{"compound": "MoWFe6Si4", "space_group": "I4/mmm, no. 139", "method": "SevenNet-l3i5 (machine-learned potential)", "mean atomic volume [Å3/atom]": 11.8}
{"compound": "YCuMo2O8", "space_group": "P-1, no. 2", "method": "PBEsol", "index of refraction at 193 nm": 1.942, "k (193 nm)": 0.877}
{"compound": "Ga7P6Sb", "space_group": "R3m", "system": "neutral Ga vacancy (site 6 of 7), 42-atom cell", "method": "PBEsol+D3(BJ)", "remark": "doubtful: the moment doesn't fit the electron count, so bands are partly filled on this k-mesh", "total spin moment per cell [μB]": 0.691, "max. atomic spin moment ms [μB]": 0.050}
{"compound": "Mg3BN3", "space_group": "P4/mmm, no. 123", "system": "In replacing Mg (In(Mg)) (4-fold site), 1 in 24", "method": "PET-OMat-S (machine-learned potential)", "ΔE_sub [eV]": 1.70}
{"compound": "Nb2Mo", "space_group": "I4/mmm", "system": "(001) surface, 14.6 Å film", "method": "LDA", "remark": "doubtful: it includes the strain energy of another functional's geometry", "surface energy γ [J m-2]": 2.97}
{"compound": "Cs3RbCd4O2Se4", "space_group": "P1, no. 1", "method": "HSE06", "mean atomic volume [Å3/atom]": 29.7}
{"compound": "Hf3NbCN2", "space_group": "I4mm, no. 107", "system": "Ti replacing Hf (Ti(Hf)) (4-fold site), 1 in 15", "method": "r2SCAN+SOC", "remark": "doubtful: it includes the strain energy of another functional's geometry", "ΔE_sub [eV]": -0.05}
{"compound": "(010)-oriented Ti3C2O surface", "space_group": "C2/m, no. 12", "system": "9.1 Å film", "method": "LDA", "work function φ [eV]": 3.45}
{"compound": "Au2AgAl", "space_group": "P4/mmm", "system": "(110) surface, 4.4 Å film", "method": "PET-OMat-S (machine-learned potential)", "surface energy γ [J m-2]": 0.79}
{"compound": "(11-20)-oriented Y4SnC2Bi surface", "space_group": "P-6m2, no. 187", "system": "9.0 Å film", "method": "HSE06", "work function φ [eV]": 2.60}
{"compound": "Y7Pd2Se2", "space_group": "Imm2", "system": "neutral Y vacancy (next to 2 Pd and 2 Se), 33-atom cell, from the pure elements", "method": "r2SCAN+D3(BJ)", "defect formation energy [eV]": 2.69}
{"compound": "SiTe", "space_group": "Cmc21, no. 36", "system": "ultrathin sheet, 2 layers", "method": "HSE06+D3", "average distance from each atom to its closest neighbor [Å]": 2.445, "distance between the outermost atomic planes [Å]": 11.97, "mean interlayer d-spacing [Å]": 7.533}
{"compound": "Ta2Ru3", "space_group": "I4/mmm", "system": "(110) surface, 8.9 Å film", "method": "LDA", "work function φ [eV]": 4.52}
{"compound": "TiRu3O8", "space_group": "P2/m, no. 10", "system": "neutral O-site vacancy (V(O)) (site 1 of 4), 48-atom cell, from the pure elements", "method": "r2SCAN", "defect formation energy [eV]": 3.51}
{"compound": "Ca2Cr2O5", "space_group": "Cm", "system": "Co substituting for Cr (4-fold site), 1 in 8", "method": "HSE06", "remark": "not the ground state", "a [Å]": 7.724, "length of lattice vector b [Å]": 14.77, "length of lattice vector c [Å]": 5.363, "avg. dopant–NN distance (4 neighbors) [Å]": 1.982, "volumetric strain based on volume per atom [%]": -0.102}
{"compound": "MoReS4", "space_group": "C2/m, no. 12", "method": "PBEsol+DMFT", "largest paramagnetic-state d-shell local moment at long times [μB]": 0.054, "largest equal-time local magnetic moment of any d shell [μB]": 1.731, "ratio of the quasiparticle effective mass to the band mass": 1.046}